Calculated properties

Q: What does PBE+D3(BJ) give for spinel CdAl2Se4 (remark: doubtful: it includes the strain energy of another functional's geometry)?
A: The formation energy from the elements is -0.76 eV/atom.

Q: What does MACE-MPA-0 (machine-learned potential) give for NaLiH8N6C6O8 in P1, #1 (remark: doubtful: it includes the strain energy of another functional's geometry)?
A: The formation energy from the elements is -1.01 eV/atom.